Calculated properties

Calculations on an ordered monolayer of the silanetriol C12H12O3Si (O-H* + R-Si(OH)3 → O-Si(OH)2R* + H2O, R = biphenyl-4-yl) on hydroxylated α-Al2O3(0001), with 15.3 bridging OH per nm² (5.11 molecules per nm², 2 per cell) with rev-vdW-DF2 (remark: not checked against measurements; the silanes aren't cross-linked) yield a reaction energy per molecule (from the uncoated surface and the gas, negative if favourable) of 0.28 eV and a reaction energy per area (from the uncoated surface and the gas, negative if favourable) of 1.4 eV/nm².
Calculations on substitutional iron on the silicon site (FeSi) in beta-Si3N4 [#176] (charge +1, spin 5/2, about Cs symmetry, nucleus: N with 2 Si at 1.74 Å and 1 Fe at 1.85 Å, 1.85 Å from the atom with the most spin) with r2SCAN on HSE06 geometries (remark: a state with opposed spins is lower; not HSE06's ground state; in a test radical the isotropic part was over 25% off the all-electron value) yield an isotropic ¹⁴N hyperfine coupling a of 2.60 MHz and an axial ¹⁴N hyperfine coupling b (A∥ = a + 2b) of -1.69 MHz.
Calculations on an isolated pair of neutral Co and Zn atoms (lowest electronic state found, classical scattering by the repulsive part of the potential, Zn striking Co at rest, by laboratory energy) with scalar-relativistic r2SCAN (remark: not checked against measurements) yield a nuclear stopping cross section (at 211 eV) of 363 eV Å², a nuclear stopping cross section (at 633 eV) of 676 eV Å², a nuclear stopping cross section (at 2109 eV) of 1180 eV Å² and a nuclear stopping cross section (at 6328 eV) of 1840 eV Å².
With ωB97M-V/SMD//B3LYP-D4, we obtain for the intermediate in the aqueous cleavage of the Si-C bond of Si(OH)3-CH=CH2 (a cluster model of a low-k film, as made or after a plasma) by acid hydrolysis with H3O⁺ (3 further explicit waters, etchant at 1 mol/L, direct path with no adduct; at this point: with the bond whole) a Si-C Wiberg bond order (bond to the leaving group) of 0.17, an intrinsic atomic orbital charge on the central Si of 1.94 e and an intrinsic atomic orbital charge on the leaving C of -0.30 e.
Calculations on the Ru(EtCp)(DMPD)–purge–O2–purge sequence for thermal ALD of Ru on a Ru(0001) substrate (doses: 10 Pa for 2 s then 100 Pa for 10 s, with 5 s purges, dmpd: 2,4-dimethylpentadienyl) with a mean-field microkinetic model on r2SCAN+rVV10//rev-vdW-DF2 (worse than guessing on published processes) (remark: this model missed its lab check; the model has no sink for the precursor's carbon, so any that stays limits growth) yield a lowest temperature of the ALD window (scanned from 50 to 400 °C) of 375 °C.
Calculations on the band of the symmetric Sn-H stretch of SnH3 bonded to Ge (one mode per cell) at the reacting site after the step SnH4(g) → SnH3* + H* (at the two atoms of one dimer (bare Ge and bare Ge)) on Si(001)-(2×1) surface terminated with hydrogen except at the reaction site (in-plane cell area of 2.4 nm²) with GGA-PBEsol (remark: the product may have lower forms) yield a mean length of the stretching bonds of 1.716 Å.
With detailed balance with unit sticking on rev-vdW-DF2, we obtain for SiH3F adsorbed on Si-terminated hexagonal MoSi2(10-11) (remark: this method missed its lab check on binding energies) a log10 of the desorption rate constant in s⁻¹ (200 °C) of 12.3, a log10 of the desorption rate constant in s⁻¹ (300 °C) of 12.6 and a log10 of the desorption rate constant in s⁻¹ (400 °C) of 12.8.
With ωB97M-V/SMD//B3LYP-D4, we obtain for the reaction of the HF2⁻ anion with Ga(OH)2(H2O)–AsH2 (model compound for GaAs) that cleaves the Ga–As linkage in water (3 extra explicit H2O, [etchant] = 1 M, incoming ligand coordinates to the metal first) (remark: this method missed its lab check; the metal has fewer neighbors than in many solids, so may react far more easily than its film; the metal may hold too few waters; ωB97M-V's barriers on metals are below measured ones) a gas-phase electronic part of the Gibbs energy barrier at 25 °C of 172.8 kJ/mol, a continuum solvation part of the Gibbs energy barrier at 25 °C of -66.8 kJ/mol, a zero-point part of the Gibbs energy barrier at 25 °C of -17.8 kJ/mol, a thermal enthalpy part of the Gibbs energy barrier at 25 °C of -0.3 kJ/mol and an entropic (-TΔS) part of the Gibbs energy barrier at 25 °C of -0.7 kJ/mol.
Calculations on interstitial hydrogen (H_{i}) diffusion in cubic BAs [#216] (path: the lowest for long-range travel, charge +1) with r2SCAN meta-GGA (remark: not checked against measurements) yield a migration barrier of 0.76 eV, a migration volume (positive if pressure raises the barrier) of -3.6 Å³, a slope of the migration barrier with tensile biaxial strain in the (001) plane (minimum over orientations) of 46 meV/%, a slope of the migration barrier with tensile biaxial strain in the (001) plane (maximum over orientations) of 57 meV/%, a slope of the migration barrier with tensile strain under uniaxial stress along [110] (minimum over orientations) of 11 meV/% and a slope of the migration barrier with tensile strain under uniaxial stress along [110] (maximum over orientations) of 44 meV/%.
Calculations on one H2O molecule in amorphous SiO2 with one OH group to six Si (modelled as Si36O75H6) (at one cell's bottleneck, in a ring of 7 Si and 7 O atoms, centred 2.04 Å from the nearest atom of the undisturbed glass, closest contact H to O 1.97 Å) with transition-state theory on r2SCAN+rVV10 (remark: not checked against measurements; the glass is a bond-switching model; may hold only below about 10^1 Pa; uncertain by an order of magnitude or more; a real film may be far more permeable) yield a log10 of the permeability in mol/(m s Pa) (that cell's, dilute gas, 25 °C) of -18.0.
With transition-state theory on rev-vdW-DF2//r2SCAN+rVV10, we obtain for the reaction Hf(NMe2)4 → Hf(NMe2)3* + NMe2* (Hf(NMe2)4 = tetrakis(dimethylamido)hafnium) at a full inhibitor layer of trimethoxy(phenyl)silane (bound by SiPh(OMe)3 → SiC9H13O3* + ½ H2; 1.3 per nm²) on bare W(110) (1.48 nm² cell, gas at 10 Pa) (remark: not checked against measurements; with estimated vibrations) a log10 of the rate constant of the reaction from the adsorbed state in s⁻¹ (250 °C) of -2.8.
Calculations on hydrogen in an interstitial position adjacent to substitutional fluorine on the oxygen site (H_{i}–F_{O}) in monoclinic HfO2 (net charge -2, oxygen site of coordination number 4, defect symmetry C1) with HSE06 at r2SCAN's lattice yield a bond length H-Hf (the shortest at the defect) of 1.928 Å and a bond length F-Hf (the shortest at the defect) of 2.082 Å.